- monoclinic LaSc₂F₃At₆ in Cm, monoclinic, on the lattice of LaY2F3At6: PET-MAD-S 1.6+D3(BJ) (machine-learned potential) (remark: doubtful: this method may have relaxed the cell to another structure than the given one) lowest Γ-point phonon frequency excluding acoustic modes (imaginary reported as negative) 36.99 cm^-1
- monoclinic LuAgSe₂ in P2/m, monoclinic: DFT-PBEsol lowest Γ-point phonon frequency excluding acoustic modes (imaginary reported as negative) 40.02 cm^-1
- trigonal Rh₃Ag₂Sb in P3̄m1, trigonal, -2.4% biaxial strain in the (0001) plane: PET-OMAD-S (machine-learned potential) lowest Γ-point phonon frequency excluding acoustic modes (imaginary reported as negative) 90.14 cm^-1
- orthorhombic magnesium silicon nitride in Pna2₁, orthorhombic, -2.4% uniaxial strain along [100]: DFT-PBEsol lowest Γ-point phonon frequency excluding acoustic modes (imaginary reported as negative) 208.5 cm^-1, mean clamped-ion dielectric constant 4.423, static refractive index n(0) averaged over directions 2.103
- rhombohedral ordered Mg₀.₂Cd₀.₈Se in R3m, rhombohedral, +1.2% biaxial strain in the (0001) plane: DFT-HSE06 lowest Γ-point phonon frequency excluding acoustic modes (imaginary reported as negative) 26.54 cm^-1
- monoclinic W₂MoS₆ in Cm, monoclinic, +1.2% biaxial strain in the (001) plane: rVV10 lowest Γ-point phonon frequency excluding acoustic modes (imaginary reported as negative) 104.8 cm^-1
- cubic SrAg₅ in F4̄3m, cubic: DFT-r2SCAN lowest Γ-point phonon frequency excluding acoustic modes (imaginary reported as negative) 48.25 cm^-1
- TaNbWCu in P4mm: DFT-PBEsol lowest Γ-point phonon frequency excluding acoustic modes (imaginary reported as negative) 117.8 cm^-1, phonon-limited basal-plane resistivity at 300 K 28.57 μΩ-cm, ρ_ph(300 K) along c 25.80 μΩ-cm, dimensionless electron–phonon coupling λ_el-ph 0.643, electron mean free path at 300 K 3.954 nm